DFT results

orthorhombic FeB4 (010), 5.3 Å thick film by GGA-PBEsol -> ⟨dNN⟩ 1.729 Å, height difference between the highest and lowest nuclei in the film 4.638 Å, minimum nearest-neighbour distance 1.621 Å
ordered Sn0.5Ge0.5O2 in I41md by PBE+D3 (remark: doubtful: it includes the strain energy of another functional's geometry) -> formation enthalpy -1.49 eV/atom
ordered In0.75Ga0.25Se in Pm by MACE-MPA-0+D3(BJ) (machine-learned potential) (remark: without LO-TO splitting) -> top zone-centre optical mode 252 1/cm
RuZrSr2O6 in I4/m by HSEsol -> maximum local spin moment 1.502 μB